Simulation summary

- high quartz (silica), B(Si) center: the study of a defect in DD-RSH-CAM (with r2SCAN's lattice and size correction) DD-RSH-CAM donor ionization energy 8.93 eV, DD-RSH-CAM acceptor transition level of the defect relative to the valence band maximum 4.90 eV, distance of the deepest charge transition level from the closer band edge, calculated with DD-RSH-CAM 4.90 eV
- HgCd4Te5 (R3m): DFT (r2SCAN) electronic contribution to the dielectric constant from r2SCAN 8.70
- InGa3Se4 (P63mc): hybrid DFT (HSE06) theoretical energy gap 1.68 eV
- Ba4Ti3O10 (Cmce), (010) surface: r2SCAN+rVV10 surface energy per unit area 0.92 J/m2
- CaMgSi (calcium magnesium silicide) (Pnma), (210) face: r2SCAN+rVV10 surface energy per unit area 1.05 J/m2
- Ca4Ta2O9 (P-3c1), (10-12) face: HSE06, as a correction to r2SCAN ionisation energy calculated with HSE06 6.69 eV, electron affinity χ calculated with HSE06 0.39 eV
- Ti3SnO (Pm-3m): DFT (r2SCAN) D_calc 6.21 g/cm3, energy above the convex hull of competing phases 92 meV per atom, atomization energy per atom 5.30 eV per atom, N(EF) 0.74 per eV per atom
- MgHgCd2S4 (I-42m): an optimally tuned hybrid (PBE-based, with a spin-orbit correction) theoretical difference between the minimum direct gap and the fundamental gap with the optimally tuned hybrid functional 0.00 eV